DFT results

formula	case	functional	remark	log10 of the net rate per site in s⁻¹, ignoring competing reactions (150 °C)	log10 of the net rate per site in s⁻¹, ignoring competing reactions (250 °C)	log10 of the net rate per site in s⁻¹, ignoring competing reactions (350 °C)
clean ruthenium (0001) surface	reaction [C4H9S]* + Al(iBu)3 → iBu* + [C4H9S]Al(iBu)2 (Al(iBu)3 = triisobutylaluminium) at a full inhibitor layer of butanethiol (bound by BuSH → C4H9S* + ½ H2; 5.7 per nm²), less one molecule per cell,, 10 Pa gas pressure, 1.57 nm² cell	transition-state theory on r²SCAN+rVV10	not checked against measurements; a higher saddle may lie on the way; an inhibitor lifts off the surface, over an unknown barrier; an unconfirmed saddle; the separated products may be too high; with estimated vibrations	-17.1	-14.3	-12.4